First-principles data

HSE06 run on lanthanum indium germanide La3In4Ge [I4/mcm, tetragonal], at the r2SCAN equilibrium geometry finished: ballistic conductance per area (across the (001) plane) = 0.226 ×10¹⁵ S/m², ballistic conductance per area (across the (100) plane) = 0.262 ×10¹⁵ S/m², ballistic conductance per area (across the (110) plane) = 0.256 ×10¹⁵ S/m², ballistic conductance per area (across the (101) plane) = 0.253 ×10¹⁵ S/m², ballistic conductance per area (across the (111) plane) = 0.250 ×10¹⁵ S/m²
r2SCAN run on polar orthorhombic (Pca21) Hf0.5Zr0.5O2 with Ge on 6.25% of the cation sites, (111) film at -1% biaxial strain, one quasi-random Hf15Zr15Ge2O64 cell (remark: not checked against measurements) finished: lattice constant a = 5.286 Å, lattice constant b = 5.006 Å, lattice constant c = 5.046 Å
RPBE//rev-vdW-DF2 run on RhOCp adsorbed on Rh(211) (remark: the same calculation in rev-vdW-DF2 missed its lab check; a bond is so stretched that an adsorbate may be little more than its pieces) finished: formation energy (against Rh(s), CH4(g), H2O(g) and H2(g)) = 6.04 eV
ωB97M-V//ωB97X-D3(BJ) run on gaseous NbMe2, name: dimethylniobium (remark: a ground state's spin is unsure) finished: change in the anion's energy on relaxing from the neutral's geometry = -0.05 eV
HSE06 on r2SCAN geometries run on R3m-phase InGaZnO4 doped on the In site at Hf/(Hf + In) = 25 at.% (3.1×10²¹ Hf atoms/cm³), Ga and Zn on separate crystal planes, periodically arranged neutral dopants, cell fixed to the undoped r2SCAN one, spin-orbit interaction omitted (remark: this method missed its lab check) finished: optical effective mass along c (undoped host with as many electrons in rigid bands) = 1.05 m_e, optical effective mass perpendicular to c (undoped host with as many electrons in rigid bands) = 0.532 m_e
PBEsol + Boltzmann transport with a constant mean free path run on molybdenum rhenium carbide Mo3Re2C [P4132, cubic], at the r2SCAN equilibrium geometry (remark: the same calculation in r2SCAN missed its lab check) finished: ordinary weak-field Hall coefficient at 295 K (negative if electron-like) = -1.69 ×10⁻¹⁰ m³/C
ωB97M-V/SMD//B3LYP-D4 run on the aqueous reaction HCl + Si(OH)2(SiH3)2 → SiCl(OH)2(SiH3) + SiH4, undissociated molecules at 1 mol/L in pure water, no explicit solvent (remark: checked against only a few measurements) finished: Gibbs energy of reaction at 25 °C = -124.2 kJ/mol, electronic energy of reaction = -121.1 kJ/mol
r2SCAN run on amorphous In-Ga-Zn-O (In:Ga:Zn = 10:1:1), O atom (bonded to 3 In and 1 Zn; to 2 In and 1 Zn without the defect; 2.65 Å from the defect) at interstitial H (charge -1; as H on metal; nearest metals Zn at 1.8 Å, In at 2.0 Å, In at 2.1 Å, Zn at 3.2 Å and In at 3.3 Å) (remark: not checked against measurements; a learned potential made the glass; usually not the lowest form at this charge; without the cell's charged background, about 0.2 eV higher per unit of positive charge; with the core hole its sign may differ) finished: initial-state O 1s binding-energy shift (relative to its element's mean in the defect-free film) = -0.46 eV, initial-state O 1s binding-energy shift (relative to the same atom without the defect) = -0.05 eV